[PBEsol] rhombohedral ordered Sn₀.₆Si₀.₃Ge₀.₁ in R3m: E_f = 0.11 eV/atom
[HSE06] cubic Ga₄Ir₃Ru in Im3̄m (remark: doubtful: it includes the strain energy of another functional's geometry): E_f = -0.64 eV/atom